DFT results

PbGaF7 (P21), (100) surface, atoms: as cut / band alignment in G0W0 (on r2SCAN's bands) / G0W0 ionization potential 11.56 eV / depth of the G0W0 quasiparticle conduction band edge below the vacuum level 6.77 eV
Li2MgB4C4 (P2/c), (100) surface / band alignment in G0W0 (on r2SCAN's bands) / G0W0 ionization potential 2.84 eV / G0W0 electron affinity of the most stable surface 0.82 eV